{"formula": "C9H10N4O3", "sg": "No. 2", "xc": "r2SCAN+rVV10", "distance between the nearest hydrogen and nitrogen atoms [Å]": 1.03, "distance between the nearest carbon and hydrogen atoms [Å]": 1.08, "distance between the nearest carbon and nitrogen atoms [Å]": 1.15, "distance between the nearest carbon and oxygen atoms [Å]": 1.23}